Computed values

| Compound | Symmetry | experiment | Method | Result |
|---|---|---|---|---|
| D03 Fe3Si | - | saturation moment per atom = 1.2 μB (DO3, extrapolated to 0 K) | r²SCAN | total magnetic moment per atom 1.64 μB/atom |
| cesium copper oxide CsCu6O8 | Pmmm, no. 47 | - | r²SCAN | ΔEf -0.81 eV atom⁻¹ |